Calculated properties

α-cristobalite SiO2(101) with 4.9 single silanols per nm², reaction Si-O-H* + AlMe3 → Si-O-AlMe2* + CH4 (next cycle's ligand exchange; following O-H* + SiCl4 → O-SiCl3* + HCl and then O-SiCl3* + H2O → O-SiCl2(OH)* + HCl and then O-SiCl2(OH)* + H2O → O-SiCl(OH)2* + HCl and then O-SiCl(OH)2* + H2O → O-Si(OH)3* + HCl; the grafted Si is bonded to one O of the surface), 1.63 nm² cell by r2SCAN+rVV10 (remark: charges from the smooth valence density) → Bader charge of the reacting O atom at the transition state -1.55 e, Bader charge of the reacting H atom at the transition state 0.56 e, Bader charge of the reacting Al atom at the transition state 2.32 e, Bader charge of the reacting C atom at the transition state -0.60 e